Formula & Method & Remark & ΔE$_{r}$ (each adsorbed species calculated separately) [eV] \\
\hline
CHCHCCHCCH* → CHCHCCHCC* + H* on Ir(100) & r²SCAN+rVV10//rev-vdW-DF2 & not checked against measurements & 0.07 \\